Simulation summary

compound  system  functional  remark  potential energy gained by the system at time 101.75 fs [eV]  potential energy gained by the system at time 127.65 fs [eV]  potential energy gained by the system at time 153.57 fs [eV]  potential energy gained by the system at time 183.97 fs [eV]  potential energy gained by the system at time 218.18 fs [eV]  potential energy gained by the system at time 256.99 fs [eV]
initially bare monoclinic HfO2(-111), then modified (O replaced by 2 F: 0.8 per nm²)  recoil ejection of HfF from the surface, kick along the outward normal to the group HfF as a whole with ligands that it shared with its neighbours, which has 6 Hf-O and 2 F-Hf bonds to the surface and whose Hf lies 1.59 Å below the highest atom, 1.31 nm² cell at 0 K, one trajectory after a recoil of 22.75 eV  r²SCAN molecular dynamics  may be off, as the trajectory didn't conserve energy well  13.02  14.20  15.48  16.21  16.68  16.30